Calculated properties

Compound & System & Functional & Remark & Charge state with minimum formation energy at the Al$_{0.25}$Ga$_{0.75}$N VBM [e] & Stable charge state at the CBM of Al$_{0.25}$Ga$_{0.75}$N [e] \\
\hline
Ga dangling bond (backed by three N) with the Ga replaced by Si, near the interface of SiO$_{2}$ on the polar faces of Al$_{0.25}$Ga$_{0.75}$N & Al$_{0.25}$Ga$_{0.75}$N side of interface 1 with SiO$_{2}$ (Al$_{0.25}$Ga$_{0.75}$N(0001), metal polarity), distance 0.5 Å & DFT (r2SCAN) & one site in one model; shallow levels aren't counted; a nearby site is lower; a lower state of another sort isn't counted & 2 & 0.00 \\